Simulation summary

Q: What does r²SCAN give for NiSiAsP2 (Cm)?
A: The EFG Vzz (Ni) is 2.71 ×10²¹ V/m², the EFG asymmetry parameter η at the Ni site is 0.55, the magnitude of the Ni quadrupole coupling constant is 10.6 MHz, the highest nuclear quadrupole resonance frequency of nickel is 5.58 MHz, the EFG Vzz (Si) is -3.65 ×10²¹ V/m² and the EFG asymmetry parameter η at the Si site is 0.07.

Task: estimate the r²SCAN result for Mo1 Ru1 V3 (C2/m).
Answer: EFG Vzz (Mo) -0.30 ×10²¹ V/m², EFG asymmetry parameter η at the Mo site 0.75, magnitude of the Mo quadrupole coupling constant 0.160 MHz, highest nuclear quadrupole resonance frequency of molybdenum 0.044 MHz, EFG Vzz (Ru) -1.63 ×10²¹ V/m² and EFG asymmetry parameter η at the Ru site 0.10

Q: What does r²SCAN give for Ag2 Ga1 Zn2 (P4/mbm)?
A: The EFG Vzz (Ga) is -5.18 ×10²¹ V/m², the EFG asymmetry parameter η at the Ga site is 0.00, the magnitude of the Ga quadrupole coupling constant is 21.4 MHz and the highest nuclear quadrupole resonance frequency of gallium is 10.7 MHz.

Q: What does r²SCAN give for Au5Zn5Al (P-1)?
A: The EFG Vzz (Al) is -2.23 ×10²¹ V/m², the EFG asymmetry parameter η at the Al site is 0.60, the magnitude of the Al quadrupole coupling constant is 7.90 MHz and the highest nuclear quadrupole resonance frequency of aluminum is 2.23 MHz.

Q: What does r²SCAN give for Mg1 Sc1 Sn1 (P6₃/mmc)?
A: The EFG Vzz (Sc) is -2.77 ×10²¹ V/m², the EFG asymmetry parameter η at the Sc site is 0.00, the magnitude of the Sc quadrupole coupling constant is 14.7 MHz, the highest nuclear quadrupole resonance frequency of scandium is 3.16 MHz, the EFG Vzz (Mg) is 1.22 ×10²¹ V/m² and the EFG asymmetry parameter η at the Mg site is 0.00.

Task: estimate the r²SCAN result for B1 Eu1 N2 (R3̄c).
Answer: EFG Vzz (B) 2.65 ×10²¹ V/m², EFG asymmetry parameter η at the B site 0.13, magnitude of the B quadrupole coupling constant 2.60 MHz and highest nuclear quadrupole resonance frequency of boron 1.30 MHz

Q: What does r²SCAN give for Ag2 Ba4 Pd1 (C2/m)?
A: The EFG Vzz (Pd) is -2.47 ×10²¹ V/m², the EFG asymmetry parameter η at the Pd site is 0.33, the magnitude of the Pd quadrupole coupling constant is 39.4 MHz, the highest nuclear quadrupole resonance frequency of palladium is 11.6 MHz, the EFG Vzz (Ag) is 6.73 ×10²¹ V/m² and the EFG asymmetry parameter η at the Ag site is 0.35.

Task: estimate the r2SCAN+U result for MgCrSi4O10 (P4/ncc).
Answer: EFG Vzz (Mg) 0.67 ×10²¹ V/m², EFG asymmetry parameter η at the Mg site 0.00, magnitude of the Mg quadrupole coupling constant 3.23 MHz, highest nuclear quadrupole resonance frequency of magnesium 0.970 MHz, EFG Vzz (Cr) 4.51 ×10²¹ V/m² and EFG asymmetry parameter η at the Cr site 0.00

Task: estimate the r²SCAN result for Ba1 Ni1 Pd1 Sb2 (I4̄m2).
Answer: EFG Vzz (Ba) -2.44 ×10²¹ V/m², EFG asymmetry parameter η at the Ba site 0.00, magnitude of the Ba quadrupole coupling constant 13.9 MHz, highest nuclear quadrupole resonance frequency of barium 6.97 MHz, EFG Vzz (Ni) 0.31 ×10²¹ V/m² and EFG asymmetry parameter η at the Ni site 0.00

Task: estimate the r²SCAN result for YZn4 (I4/mmm).
Answer: EFG Vzz (Y) 3.41 ×10²¹ V/m² and EFG asymmetry parameter η at the Y site 0.00

Task: estimate the r²SCAN result for Al2 Co1 Pd2 (Cmmm).
Answer: EFG Vzz (Co) -0.13 ×10²¹ V/m², EFG asymmetry parameter η at the Co site 0.57, magnitude of the Co quadrupole coupling constant 1.32 MHz, highest nuclear quadrupole resonance frequency of cobalt 0.274 MHz, EFG Vzz (Pd) -1.41 ×10²¹ V/m² and EFG asymmetry parameter η at the Pd site 0.45

Q: What does r²SCAN give for As4 Ca2 Hf1 Ta1 (P2/m)?
A: The EFG Vzz (Hf) is -8.71 ×10²¹ V/m², the EFG asymmetry parameter η at the Hf site is 0.53, the magnitude of the Hf quadrupole coupling constant is 710 MHz, the highest nuclear quadrupole resonance frequency of hafnium is 148 MHz, the EFG Vzz (Ta) is -9.94 ×10²¹ V/m² and the EFG asymmetry parameter η at the Ta site is 0.63.